DFT results

formula; space group; theory; result; measured
TlBiHgF6; P-6; DFT-HSE06; "calculated minimum vertical gap between the valence and conduction bands 4.15 eV; mass density 8.87 g/cm^3; signed distance to the hull of all other phases (positive above) 43 meV atom⁻¹"; -
thortveitite-type indium disilicate; -; DFT-HSE06; calculated minimum vertical gap between the valence and conduction bands 4.79 eV; -
CuAlS2; F-43m; DFT-HSE06; calculated minimum vertical gap between the valence and conduction bands 0.41 eV; CuAlS2 (chalcopyrite, I-42d): band gap 3.5 eV
Cs3NiO2(O2)2; P1, No. 1; r2SCAN+U; calculated minimum vertical gap between the valence and conduction bands 0.76 eV; -